Computed values

A Ga atom (with a share of the trapped electrons; neighbours O at 1.93, 1.97 and 2.00 Å; nearest metal Ga at 3.08 Å; 2.16 Å from the defect) at interstitial H (charge -1; as a hydroxyl; nearest metals Ga at 2.2 Å, Ga at 2.3 Å, In at 2.7 Å, Ga at 3.3 Å and Ga at 3.6 Å) in amorphous In-Ga oxide (In:Ga = 1:5) was studied in r²SCAN (remark: such values missed their lab check; a learned potential made the glass; the structure isn't a minimum in HSE06; it may ionize in a larger cell; metals trap two of the electrons, and in HSE06 such forms are almost never as stable as charge +1), where its ⁷¹Ga quadrupole coupling constant (C_Q) equals -23.0 MHz and its EFG asymmetry parameter η equals 0.52.